- S/Mo(100) at a coverage of 2.5 atoms/nm², recoil ejection of Mo from the surface, single MD trajectory, 7.046 eV outward normal recoil of Mo (9 Mo-Mo, 1 Mo-S surface bonds, depth 0.98 Å below the top atom), cell area 0.79 nm², 0 K: r2SCAN molecular dynamics outward z-displacement of Mo at time 15.13 fs 0.55 angstrom, outward z-displacement of Mo at time 31.7 fs 1.08 angstrom, outward z-displacement of Mo at time 47.5 fs 1.53 angstrom, outward z-displacement of Mo at time 69.68 fs 2.05 angstrom, outward z-displacement of Mo at time 95.03 fs 2.55 angstrom, outward z-displacement of Mo at time 124.76 fs 3.02 angstrom